Calculated properties

With DFT-r2SCAN, we obtain for the (111) face of L21 TbPd2Sn a work function of 4.47 eV. With DFT-r2SCAN, we obtain for the (110) face of ScCo4Zn8 in I4/mmm, #139 (slab: large) an adsorption energy of F by r2SCAN of -1.515 eV. With RPBE, we obtain for the (0001) face of D024 TiNi3 an adsorption energy of O by RPBE of -0.82 eV. With r2SCAN, against HSE06's band edges, we obtain for V on Si's site in 8H-SiC in P63mc a defect's donor level, below the conduction-band bottom of 1.13 eV, a defect's acceptor level, above the valence-band top of 2.29 eV, a defect's deepest level, from the nearer band edge of 1.13 eV, a peak of the defect's emission of 1.22 eV and a defect's classical barrier to capture of 1.25 eV. With DFT-r2SCAN, we obtain for Lu5Si3 in P6_3/mcm, #193 a bulk modulus of 85 GPa. Calculations on the helium interstitial in V4GaC3 in P6_3/mmc, #194 with DFT-r2SCAN yield a binding energy of one added He atom of -3.96 eV, a volume that one added He atom takes up of 7.6 Å³ and a change of the cell's net moment with one He atom added of 0.00 μB. Calculations on Cs3GaO3 in C2/m with DFT-r2SCAN yield a volume of 23.4 Å³ per atom. With DFT-r2SCAN, we obtain for the (10-1) face of Ba2Sn3S8 in Pc, #7 (remark: perhaps lowered by a distortion) a surface energy of 0.34 J/m². With r2SCAN+rVV10, we obtain for GeW17Se36 in P-6m2 a density of 8.90 g/cm³, an energy above competing phases of 59 meV/atom and a cohesive energy of 5.06 eV/atom. Calculations on CaLa2SnO6 in R3, #146 with DFT-HSE06 yield a calculated band gap of 5.30 eV. Calculations on LuSi2 in P6/mmm with DFT-r2SCAN yield a density of 7.14 g/cm³, an energy above competing phases of 138 meV/atom, a cohesive energy of 4.98 eV/atom and a states at Fermi level of 0.59 per eV per atom. As measured, LuSi2 (phase not stated) has a density of 7.81 g/cm³ (X-ray density). Calculations on Mn on Sn's site in Cd2Sn2SbAs3 in C2 with r2SCAN+rVV10, against HSE06's band edges yield a defect's acceptor level, above the valence-band top of 0.06 eV and a defect's deepest level, from the nearer band edge of 0.06 eV.